| compound | symmetry | case | method | calculated bandgap [eV] | measured |
|---|---|---|---|---|---|
| orthorhombic Cu₂KO₂ | No. 63 | - | r2SCAN | 0.88 | - |
| hexagonal BeLi₂Si | No. 194 | - | PBE | 0.00 | - |
| orthorhombic RhInO₃ | No. 62 | - | r²SCAN+rVV10 | 0.94 | - |
| Be(BF4)2 | C2 | - | DD-r²SCANH | 15.74 | - |
| trigonal ScNbO₆Te | No. 143 | - | HSE06 | 3.76 | - |
| tetragonal Pt₄Ni₅V₃ | No. 119 | - | r2SCAN | 0.00 | - |
| rhombohedral RbF₃ | No. 166 | - | PBE0 | 5.43 | - |
| BeP2O4F4 | I-4 | - | HSE06 | 8.31 | - |
| hexagonal Rb₃Sb | - | - | HSE06 | 0.65 | Rb3Sb (cubic, Li3Bi type, Fm-3m): band gap = 1.0 eV (p-type) |
| tetragonal PbCs₂Cl₂F₄ | No. 139 | - | GW (G0W0 from HSE06) | 5.86 | - |
| Be2(SO4)F2 | C2 | start: r²SCAN | GW (G0W0 from r²SCAN) | 11.28 | - |
| W2HBr5 | Amm2 | - | r²SCAN+U+rVV10 | 3.33 | - |
| hexagonal CoMn₃ThB | No. 191 | - | r2SCAN | 0.00 | - |
| tetragonal Co₃FeMn₂Si₂ | No. 115 | - | r²SCAN+rVV10 | 0.00 | - |
| rhombohedral TiI₂F₂ | No. 146 | - | HSE06 | 1.95 | - |
| monoclinic TaKS₃ | No. 9 | - | HSE06 | 1.78 | - |
| Au4ICl7 | P1 | start: r²SCAN | GW (G0W0 from r²SCAN) | 2.25 | - |
| cubic Mg₄SiN₄ | No. 215 | - | r2SCAN | 2.08 | - |
| hexagonal BeCaSi | No. 194 | - | r²SCAN+rVV10 | 0.00 | - |
| monoclinic Hf₄Y₂O₅N₄ | No. 12 | - | r²SCAN+rVV10 | 2.83 | - |
| orthorhombic ZnRa₂Sb₂ | No. 72 | - | HSE06 | 1.02 | - |
| rhombohedral Mg₂PCl | No. 166 | - | HSE06 | 1.99 | - |
| tetragonal HgAgCsTe₂ | No. 119 | - | HSE06 | 1.02 | - |
| trigonal HfZn₂S₄ | No. 164 | - | HSE06 | 1.97 | - |